Rb2MoAs2O9 (P-1) by r2SCAN -> electron effective mass for density of states calculations 8.6 m₀, N_c at 300 K 6.3e+20 per cm³, E_CB2 − E_CB1 0.03 eV, effective mass of a hole (m*_h) 22 m₀, m_h* (DOS) 11 m₀, valence band effective density of states N_v at 300 K 9.6e+20 per cm³
C12H14Br2N2O4Zn (P-1) by r²SCAN+rVV10 -> hole mass along the b-axis 3.9 m₀
CaPd4 intermetallic (#74) by r2SCAN -> mean atomic volume 17.0 Å3/atom
Ca2CuZn6 intermetallic (#164) by r2SCAN -> volume-normalised absorption cross-section of a small spherical particle in water over 400–700 nm 18 μm²/μm³, volume-normalised absorption cross-section of a small spherical particle in water over 700–1350 nm 2.4 μm²/μm³
barium strontium titanium oxide Ba2SrTi3O9 (#35) by r²SCAN shifted to the HSE06 gap -> direct optical absorption onset E_onset at 1 μm⁻¹ 3.80 eV, calculated absorption onset energy minus bandgap 0.47 eV, direct optical absorption onset E_onset at 10 μm⁻¹ 4.19 eV, α at 589 nm (direct transitions only) 0.00 per μm, η_max of an ideal 0.5 μm thick solar cell (direct transitions only) 0.4 %
strontium nickel palladium arsenide Sr2Ni3PdAs4 (#115) by r2SCAN -> mean atomic volume 17.8 Å3/atom
C24H32N6NiO12 (#2) by r²SCAN+rVV10 -> electron effective mass for density of states calculations 8.4 m₀, N_c at 300 K 6.1e+20 per cm³, energy separation to the next conduction band of the same spin 0.17 eV, energy offset to the CBM of the other spin channel 0.00 eV, effective mass of a hole (m*_h) 7.0 m₀, m_h* (DOS) 4.6 m₀
LiSi2BO6 (#4) by r2SCAN -> CBM effective mass 0.56 m₀
cesium zinc uranium selenide CsZnUSe3 (#63) by HSE06 -> calculated smallest direct band-gap energy E_g,dir 1.34 eV
CsC2N7O6 (#2) by r2SCAN -> CBM effective mass 20.00 m₀
potassium indium fluoride K3InF6 (#201) by r2SCAN -> average QTAIM atomic volume of K 20.5 Å3, average QTAIM atomic volume of In 11.1 Å3, average QTAIM atomic volume of F 17.9 Å3
chalcopyrite In0.5Al0.5As (#122) by r²SCAN+rVV10 -> bulk modulus divided by modulus of rigidity 1.90, longitudinal acoustic velocity 4.93 km/s, transverse sound velocity 2.74 km/s, Debye velocity 3.05 km/s, Debye temperature θ_D 310 K, lower limit of lattice thermal conductivity 0.67 W/(m·K)
Ag2PdCr2O6 (C2/m) by r²SCAN+U -> Ag-site V_zz -18.2 ×10²¹ V/m², electric field gradient asymmetry η at the silver nucleus 0.03, Cr-site V_zz 2.12 ×10²¹ V/m², electric field gradient asymmetry η at the chromium nucleus 0.47, magnitude of C_Q(Cr) 7.68 MHz, frequency of the uppermost Cr NQR line 3.98 MHz
Au8Sn2Ge (C2/m) by HSE06 -> calculated bandgap energy 0.00 eV
La2IrPd3Al4 intermetallic (#115) by r2SCAN -> spectral width of the indefinite-permittivity range 0.00 eV, avg. Im ε_inter for λ from 800 to 2500 nm 40
strontium niobium oxide SrNb8O14 (#55) by r²SCAN shifted to the HSE06 gap -> calculated absorption onset energy minus bandgap 0.02 eV, direct optical absorption onset E_onset at 10 μm⁻¹ 1.62 eV, α at 589 nm (direct transitions only) 31 per μm, η_max of an ideal 0.5 μm thick solar cell (direct transitions only) 29.7 %
scandium plutonium bromide ScPuBr4 (#2) by r²SCAN+rVV10 -> E_form -1.75 eV per atom
C18H32N4O4 (#2) by r²SCAN+rVV10 -> elastic constant C11 17.4 GPa, elastic constant C12 12.2 GPa, elastic constant C13 5.1 GPa, elastic constant C22 15.6 GPa, elastic constant C23 6.5 GPa, elastic constant C33 25.6 GPa
Cs3Tl3VI8 (R-3m) by r²SCAN+U+rVV10 -> 5p-projected electron count per Cs site in the occupied bands 6.0, occupied Cs 5p band center relative to the valence band maximum -8.00 eV, 6s-projected electron count per Tl site in the occupied bands 2.0, occupied Tl 6s band center relative to the valence band maximum -4.30 eV, 6p-projected electron count per Tl site in the occupied bands 0.9, 3d-projected electron count per V site in the occupied bands 3.6
Y8As4PS3 (#166) by r2SCAN -> calculated bandgap energy 0.00 eV
thallium silver palladium oxide Tl2Ag2PdO6 (#12) by r2SCAN -> valence-band separation E_v1 − E_v2 0.37 eV
PdPt2Cu6 (R-3m) by r2SCAN -> spectral width of the indefinite-permittivity range 0.00 eV, avg. Im ε_inter for λ from 800 to 2500 nm 38
C15H16N4O2 (#2) by r²SCAN+rVV10 -> 2p-projected electron count per C site in the occupied bands 2.8, occupied C 2p band center relative to the valence band maximum -4.97 eV, 1s-projected electron count per H site in the occupied bands 0.6, occupied H 1s band center relative to the valence band maximum -6.12 eV, 2p-projected electron count per O site in the occupied bands 5.0, occupied O 2p band center relative to the valence band maximum -3.70 eV
Sr2AuSn (P21/m), 119Sn Mössbauer spectrum by r2SCAN -> Sn Mössbauer shift δ (w.r.t. CaSnO3 or SnO2) 1.95 mm/s, Mössbauer quadrupole splitting of tin 0.85 mm/s, Sn-site V_zz -9.57 ×10²¹ V/m², electric field gradient asymmetry η at the tin nucleus 0.64